First-principles data

cubic TaRuNi₄ (F4̄3m); hybrid DFT (HSE06); computed band gap 0.00 eV
orthorhombic MgZn₃STe₃ (Amm2), -2% uniaxial strain along [100]; MS2; computed band gap 0.67 eV
triclinic C₂₀H₁₀N₄O₂ (P1̄), at 1 GPa; HSE06+D3(BJ); computed band gap 1.79 eV
rhombohedral Al₇NP₃As₃ (R3m), on the lattice of Ga7NP3As3; DFT (r2SCAN); computed band gap 0.58 eV
Pr2O2S (P-3m1), +0.5% biaxial strain in the (11-20) plane; DFT-PBEsol; computed band gap 0.00 eV
cubic lead scandium tantalate (Fm3̄m); vdW-DF-cx; computed band gap 2.56 eV
monoclinic Sr₆AsP₂At₃ (C2/m), C2/m order with 67% unlike pairs; LAK; computed band gap 2.15 eV
CuSO4 (C2/c); hybrid DFT (HSE06); computed band gap 3.64 eV
trigonal FeCu₃C₆N₆ (P3̄1m); vdW-DF2; computed band gap 0.00 eV
orthorhombic BaSrCuO₂F₂ (Cmcm); DFT-PBEsol; computed band gap 0.00 eV
Na5H4F (R-3m), -1% biaxial strain in the (0001) plane; hybrid DFT (HSE06); computed band gap 4.74 eV
cubic CsH (cesium hydride) (Pm3̄m), +2% biaxial strain in the (111) plane; WC; computed band gap 2.51 eV [expt.: CsH (Fm-3m): band gap 4.4 eV (at zero pressure)]
monoclinic Ta₂ZnBr₆ (C2/m); SOGGA; computed band gap 0.00 eV
Ga2In2P3As (Cc); GW (G0W0 from PBE); computed band gap 1.20 eV
orthorhombic MnPt₃O₆ (Cmmm); DFT-PBEsol (remark: not the ground state); computed band gap 0.00 eV
CrRu2MgZn (Pmmn), +2.25% biaxial strain in the (100) plane, other dimensions held; HSEsol; computed band gap 0.00 eV